SnS2 (space group Fd-3m)
functional: r²SCAN+rVV10
volume: 23.1 Å^3/atom

Ge1 O4 Sn1 (space group Pnc2), (001)-plane biaxial strain: -3%
functional: r2SCAN meta-GGA
strain energy: 25.19 meV per atom
average in-plane normal stress (+ tensile, − compressive): -12.48 GPa

BaSi2 (barium disilicide) (space group P4332)
functional: PET-OMat-S (machine-learned potential)
Hill-averaged shear modulus GH: 22.91 GPa
Young's modulus (Voigt–Reuss–Hill average): 59.70 GPa
c11: 71.08 GPa
c12: 40.26 GPa
c44: 29.88 GPa
Poisson's ratio (Voigt–Reuss–Hill average): 0.303

Ba2 O6 Sc1 Ta1 (space group P4/mmm), P4/mmm ordering, 67% unlike pairs
functional: r2SCAN meta-GGA
ρ: 7.037 g/cm³
mean nearest-neighbour (NN) spacing: 2.188 Å
a-axis lattice constant: 5.854 Å
unit cell dimension c: 4.108 Å

ZrSSe, sheet, +1% biaxial strain in its plane
functional: DFT (PBEsol)
electron band mass: 0.43 m_e

B-tantalum pentoxide
functional: vdW-DF-cx
direction-averaged hole mass mh (harmonic mean): 4.325 m_e

CdTe (cadmium telluride)
functional: DFT (PBEsol)
electron band mass: 0.05 m_e
expt.: electron mass 0.096 m_e (298 K, density-of-states)

Cs3KAg2As2 (space group Pm)
functional: DFT (PBE)
calculated Eg^dir: 0.898 eV